First-principles data

Within r2SCAN's bands fitted to HSE06's (with spin-orbit coupling), TaCoGe in F-43m (temperature: 300, bands: hse06, carriers: holes, doping: 19) is found to have a bandgap of the input band structure (HSE06 with SOC) of 1.72 eV.
The (0001) face of Sn2PSe in R-3m was studied in DFT-r2SCAN, where its surface energy σ equals 0.2 J/m².
ordered Hg0.5Zn0.5Te in I-42d (temperature: 300, mass of: Hg, mass: 65.4) was studied in Boltzmann equation in r2SCAN+rVV10, with Hg's mass set to 65.4, where its Tr(κph)/3 at T = 300 K from the phonon Boltzmann equation at the r2SCAN level, with one atomic species assigned a different mass equals 2.11 W/m·K, its lattice thermal conductivity along the most conductive direction at 300 K (BTE, r2SCAN, atomic mass of one element changed) equals 2.17 W/m·K, its κ_lat along the lowest-conductivity axis (T = 300 K, BTE, r²SCAN, mass of one atomic species changed) equals 1.99 W/m·K, its lattice thermal conductivity anisotropy κ_max/κ_min at 300 K with one element's mass changed (BTE, r2SCAN) equals 1.09, its mean phonon thermal conductivity of the isotopically pure crystal at 300 K from the Boltzmann transport equation in r2SCAN, with the mass of one element altered equals 2.13 W/m·K and its mean fractional linewidth ⟨Γ/ω⟩ at T = 300 K from the phonon BTE (r2SCAN, one element assigned a different mass) equals 2.94 %.
chromium sesquioxide in C2/m was studied in r2SCAN+U, where its magnetic moment per atom equals 0.0 μB/atom.
Within Boltzmann equation in r2SCAN+rVV10, ordered TlSe0.5S0.5 in Fmmm (temperature: 300) is found to have an average relative linewidth ⟨Γ/ω⟩ at 300 K from the r2SCAN phonon Boltzmann equation of 12.34 %.
Ba4Ga6O12Te in I-43m was studied in DFT-r2SCAN, where its bulk modulus K equals 77 GPa.
Within DFT-r2SCAN, ScCuAl4 in I4/mmm is found to have a ρ(300 K) of 15 uOhm cm.
Within DFT-r2SCAN, TlAgGeTe3 in Cmcm (NM calculation) is found to have a ρ of 7.62 g/cc, a crystal binding energy relative to isolated atoms of 2.69 eV per atom and an electronic DOS g(EF) of 0.384 per eV per atom.
Ag3Cd3Ga11Te20 in R3 was studied in DFT-HSE06, where its theoretical direct gap Eg^dir equals 1.84 eV.
Within DFT-PBEsol, Zr2TaNb6Pb in Pmma is found to have a theoretical VBM–CBM gap of 0.0 eV.
Within DFT-r2SCAN, TlAlGeSiO6 in I4_1/a (temperature: 300) is found to have a c-axis κ_lat at 300 K from first-principles Boltzmann transport (r²SCAN) of 1.04 W/m·K.
Within r2SCAN+rVV10, at 0 K, by one route, Cu3Cd6In3Sn2S14 in P1 is found to have a spontaneous electric polarisation (Ps) of 38.1 μC cm⁻².
Within DFT-r2SCAN, the (100) face of IrSiSe in P2_1/c is found to have a surface energy σ of 0.8 J/m².
Er3Ru4Al12 in P63/mmc was studied in DFT-r2SCAN, where its bulk modulus K equals 134 GPa.
Within DFT-r2SCAN, the (10-11) face of Co3Sn2Ge in P6/mmm is found to have a work function φ of 4.5 eV.
ZnCoS2 in Pmc21 was studied in DFT-r2SCAN, where its phonon mean free path at which the normalized cumulative κL reaches 0.5 (BTE with r2SCAN, T = 300 K) equals 345.8 nm and its τ_4ph⁻¹/τ_tot⁻¹ for heat-carrying modes (r2SCAN-BTE, T = 300 K) equals 18.3 %.
Within DFT-r2SCAN, TiNb3S8 in P2/m is found to have a spectral width of the hyperbolic region of 0.15 eV, a chroma √(a*² + b*²) of 21, a CIELAB L* of 70, an a* of 1, a CIELAB yellow-blue coordinate b* of 21 and a lowest of the three principal plasma energies of 1.50 eV.
θ-CuGa2 in P4/mmm was studied in r2SCAN+rVV10, where its ρ equals 7.50 g/cc, its E_hull (compound itself excluded from the hull) equals 14 meV atom⁻¹, its crystal binding energy relative to isolated atoms equals 3.49 eV per atom and its electronic DOS g(EF) equals 0.23 per eV per atom.
Mo2Pt in Cmcm (start: r²SCAN) was studied in G₀W₀@r2SCAN, where its G0W0 electron lifetime at 2 eV equals 7.7 fs, its inelastic mean free path (IMFP) of 2 eV electrons from G₀W₀ equals 2.5 nm, its G0W0 hole lifetime at 2 eV equals 4.5 fs, its hole IMFP at 2 eV (G0W0) equals 1.3 nm and its inelastic mean free path (IMFP) of 5 eV electrons from G₀W₀ equals 1.1 nm.
Within r2SCAN with independent particles and HSE06's gap, where absorption reaches 1 per μm, Si3F10 in P-1 is found to have an E(α = 1 μm⁻¹) of 2.94 eV.
Within DFT-r2SCAN, the (100) face of aluminium antimonate in Cmmm is found to have a surface energy σ of 0.8 J/m².
Within r2SCAN+rVV10, the (100) face of PbSn2PoTe2 in Pnma is found to have a surface energy σ of 0.2 J/m².
The (105) face of scheelite zirconium orthogermanate was studied in DFT-r2SCAN, where its surface energy σ equals 1.4 J/m².
Within r2SCAN+U, Ni4VO4(PO4)F2 in Cc is found to have a magnetic moment per atom of 0.0 μB/atom.